According to DFT (r2SCAN), an In atom (bonded to 5 O; 3.84 Å from the defect) at interstitial H (charge +1; as a hydroxyl; nearest metals Zn at 2.4 Å, In at 2.5 Å, Zn at 2.5 Å, In at 2.6 Å and Zn at 3.0 Å) in a-In-Zn-O (cation ratio In:Zn = 1:3) (remark: such values missed their lab check, which had only other elements; a learned potential made the glass) has a quadrupole coupling C_Q of ¹¹⁵In of -234 MHz and a field-gradient asymmetry η of 0.70. According to DD-PBE0 on r2SCAN geometries, Mn dissolved interstitially in low-k organosilicate glass (SiCOH) with two CH3 groups for every three Si (q = +1, E$_{F}$ = E$_{g}$/2 above the VBM, average of the lowest-energy sites of all cells) (remark: not checked against measurements; the glass is a bond-switching model; this method may prefer other sites) has a solution energy (against a free Mn atom) of -0.94 eV.